gaseous NHBr, name: bromohydridonitrogen; CCSD(T)//ωB97X-D3(BJ) (remark: not checked against measurements; a ground state's spin is unsure); ionization energy (adiabatic) 10.21 eV
gaseous Si(SiCl3)Cl2, name: dichloro(trichlorosilyl)silicon; PBE0-D3(BJ)//ωB97X-D3(BJ); ionization energy (adiabatic) 7.62 eV
gaseous Ga(OSiMe3), name: (trimethylsiloxo)gallium; ωB97M-V//ωB97X-D3(BJ) (remark: not checked against measurements); ionization energy (adiabatic) 8.82 eV
gaseous Ge(SiMe3)Cl3, name: trichloro(trimethylsilyl)germane; PBE0-D3(BJ)//ωB97X-D3(BJ) (remark: not checked against measurements); ionization energy (adiabatic) 8.96 eV; adiabatic EA 1.21 eV; VDE of the anion 3.02 eV
gaseous ZnMe(iBu), name: isobutyl(methyl)zinc; PBE0-D3(BJ)//ωB97X-D3(BJ) (remark: not checked against measurements); ionization energy (adiabatic) 8.14 eV
gaseous ZrCl2, name: zirconium dichloride; CCSD(T)//ωB97X-D3(BJ) (remark: not checked against measurements); ionization energy (adiabatic) 7.26 eV; vertical electron affinity EA_v 1.46 eV; adiabatic EA 1.58 eV; VDE of the anion 1.62 eV
gaseous CBr3, name: tribromomethyl radical; r2SCAN-D4//ωB97X-D3(BJ); ionization energy (adiabatic) 7.79 eV
gaseous GeF2Br2, name: dibromodifluorogermane; PBE0-D3(BJ)//ωB97X-D3(BJ) (remark: not checked against measurements); ionization energy (adiabatic) 10.96 eV; vertical electron affinity EA_v 0.83 eV; adiabatic EA 2.17 eV; VDE of the anion 3.61 eV
gaseous MoSF4, name: tetrafluorosulfidomolybdenum; B2GP-PLYP-D3(BJ)//ωB97X-D3(BJ) (remark: not checked against measurements; spin-contaminated); AIE (cation rearranges) 11.54 eV
gaseous CHBr3, name: tribromomethane; PBE0-D3(BJ)//ωB97X-D3(BJ) (remark: not checked against measurements); AIE (cation rearranges) 9.93 eV; adiabatic EA 1.17 eV; VDE of the anion 2.77 eV
gaseous AsH2(CF3), name: (trifluoromethyl)arsine; r2SCAN-D4//ωB97X-D3(BJ); ionization energy (adiabatic) 9.94 eV
gaseous TiCl, name: titanium monochloride; ωB97M-V//ωB97X-D3(BJ) (remark: not checked against measurements); ionization energy (adiabatic) 6.91 eV; vertical electron affinity EA_v 1.10 eV; adiabatic EA 1.16 eV; VDE of the anion 1.21 eV
gaseous OsCp2, name: bis(cyclopentadienyl)osmium; r2SCAN-D4//ωB97X-D3(BJ) (remark: not checked against measurements); ionization energy (adiabatic) 6.93 eV
gaseous CuFCl, name: chlorofluorocopper; ωB97M-V//ωB97X-D3(BJ) (remark: not checked against measurements; a ground state's spin is unsure); ionization energy (adiabatic) 11.64 eV
gaseous Ru(MeCp), name: (methylcyclopentadienyl)ruthenium; CCSD(T)//ωB97X-D3(BJ) (remark: not checked against measurements); ionization energy (adiabatic) 5.49 eV; vertical electron affinity EA_v 0.60 eV
gaseous SiCl3CH2; ωB97M-V//ωB97X-D3(BJ) (remark: not checked against measurements); AIE (cation rearranges) 8.54 eV
gaseous BCl2(NHtBu), name: (tert-butylamino)dichloroborane; r2SCAN-D4//ωB97X-D3(BJ) (remark: not checked against measurements); ionization energy (adiabatic) 9.01 eV
gaseous CuCl(PH3), name: chloro(phosphine)copper; ωB97M-V//ωB97X-D3(BJ) (remark: not checked against measurements; the double hybrid and the other functionals disagree); ionization energy (adiabatic) 9.25 eV
gaseous H2O2, name: hydrogen peroxide; r2SCAN-D4//ωB97X-D3(BJ); ionization energy (adiabatic) 10.29 eV
gaseous CuO, name: copper monoxide; B2GP-PLYP-D3(BJ)//ωB97X-D3(BJ) (remark: this method's mean absolute error is over its lab check's limit); ionization energy (adiabatic) 9.38 eV
gaseous WF5(OEt), name: ethoxopentafluorotungsten; B2GP-PLYP-D3(BJ)//ωB97X-D3(BJ) (remark: not checked against measurements; the ion is at best metastable); ionization energy (adiabatic) 10.95 eV
gaseous ZnEt2, name: diethylzinc (DEZ); CCSD(T)//ωB97X-D3(BJ) (remark: not checked against measurements); ionization energy (adiabatic) 8.22 eV
gaseous AlEtCl, name: chloro(ethyl)aluminium; PBE0-D3(BJ)//ωB97X-D3(BJ); ionization energy (adiabatic) 6.91 eV
gaseous IrF3, name: iridium trifluoride; ωB97M-V//ωB97X-D3(BJ) (remark: not checked against measurements; a ground state's spin is unsure); ionization energy (adiabatic) 10.84 eV; adiabatic EA 2.95 eV; VDE of the anion 3.42 eV
gaseous BCl2(NH2), name: aminodichloroborane; r2SCAN-D4//ωB97X-D3(BJ) (remark: not checked against measurements); ionization energy (adiabatic) 10.26 eV
gaseous SbCl2(NHMe), name: dichloro(methylamido)antimony; ωB97M-V//ωB97X-D3(BJ) (remark: not checked against measurements; the ion is at best metastable); ionization energy (adiabatic) 8.66 eV
gaseous YEt2, name: diethylyttrium; ωB97M-V//ωB97X-D3(BJ) (remark: not checked against measurements); ionization energy (adiabatic) 5.06 eV
gaseous SiCl2(acac), name: (acetylacetonato)dichlorosilicon; ωB97M-V//ωB97X-D3(BJ) (remark: not checked against measurements); ionization energy (adiabatic) 6.00 eV
gaseous Fe(CO)4(NCMe), name: (acetonitrile)tetracarbonyliron; ωB97M-V//ωB97X-D3(BJ) (remark: not checked against measurements; far from the other functionals; the double hybrid and the other functionals disagree); ionization energy (adiabatic) 6.16 eV
gaseous ReO3F, name: fluorotrioxorhenium; B2GP-PLYP-D3(BJ)//ωB97X-D3(BJ) (remark: not checked against measurements); ionization energy (adiabatic) 12.39 eV; vertical electron affinity EA_v 0.74 eV; adiabatic EA 1.59 eV; VDE of the anion 2.37 eV
gaseous SnCl3(NEtMe), name: trichloro(ethylmethylamido)tin; ωB97M-V//ωB97X-D3(BJ) (remark: not checked against measurements; the ion is at best metastable); ionization energy (adiabatic) 8.19 eV
gaseous NbCl5(AsH3), name: (arsine)pentachloroniobium; r2SCAN-D4//ωB97X-D3(BJ) (remark: not checked against measurements; DFT may falsely share the charge between the ion's pieces); ionization energy (adiabatic, cation in loosely held pieces) 8.97 eV